Simulation summary

* Si on Ga's site near the interface of pseudomorphic Al0.25Ga0.75N on GaN(0001), 3.6 Å into the GaN from interface 1, the Ga face, (0001), of GaN against Al0.25Ga0.75N: TASK (remark: one site in one model; shallow levels aren't counted) stable charge state across the GaN band gap 1 e
* near-interface V_N–Cl defect in the Al₂SiO₅/GaN(0001) stack, Al₂SiO₅/GaN interface 1, gallium-polar (0001) orientation of the GaN, 1.5 Å into the GaN: HSE06 (remark: one site in one model; shallow levels aren't counted) stable charge state across the GaN band gap 2 e